With r2SCAN, we obtain for interfacial Zn in the Mo(110)/Ta-TaN(0001) coincidence interface (Ta-terminated TaN, WC structure type) (A = 1.05 nm² per solute, coincidence lattice of 15:14 surface meshes, azimuthal rotation 0.4°, TaN strained by 1.4% and -0.7%) (remark: this method missed its lab check; an idealized interface, with no sites tried inside the TaN; the host has moments that may be an artifact) a change in Griffith work of interfacial separation per solute atom (Rice-Wang, negative if embrittling), solute on the TaN fracture surface of -0.83 eV and a solute effect on work of separation, ΔW_sep per unit area, solute on the TaN cleavage surface of -0.13 J m-2.
Calculations on the product-side complex on the gas-phase silylation pathway from MoOCl3 + SiH2Cl2 to MoO(SiHCl2)Cl2 + HCl (calculated as a doublet) with PW6B95-D3(BJ)//ωB97X-D3(BJ) (remark: not checked against measurements) yield a ΔH_298 with respect to the isolated reactants of 40.2 kJ/mol.
Calculations on O_i in a-In-Zn-O (In:Zn = 1:1) (charge 0, as a peroxide ion, with O bonded to Zn at 1.96 Å, Zn at 2.09 Å, and O bonded to Zn at 2.06 Å, In at 2.13 Å) with r2SCAN (remark: a learned potential made the glass) yield an oxygen–oxygen bond length of 1.499 Å, a highest harmonic LVM wavenumber of the defect in a rigid host of 854 cm^-1 and an average net Bader charge on that O of -0.71 e.
With r2SCAN, we obtain for an O atom (bonded to 2 In and 1 Ga; 3.25 Å from the defect) at an O vacancy (charge 0; the missing O was bonded to 2 In and 1 Ga; nearest metals In at 1.9 Å, In at 2.1 Å, Ga at 2.1 Å, In at 3.4 Å and In at 3.5 Å) in amorphous InGaO_x (In/Ga = 3/1) (remark: not checked against measurements; a learned potential made the glass; it may ionize in a larger cell; with the core hole its sign may differ) an initial-state O 1s core-level binding energy shift relative to the O average in the defect-free film of -0.27 eV and an initial-state chemical shift of the O 1s XPS binding energy from the same atom's defect-free value of -0.06 eV.